First-principles data

Crystal & Symmetry & Case & Theory & Result \\
\hline
Cr5B2Ge & I4/mcm & neutral Ge-on-B antisite, 32-atom cell, from the pure elements & r2SCAN meta-GGA & defect formation energy 3.00 eV \\
trigonal HfZrC & P3m1 & neutral C-site vacancy, 27-atom supercell & DFT (PBEsol) & density of states within about 0.4 eV of the Fermi level 0.819 states/eV per atom \\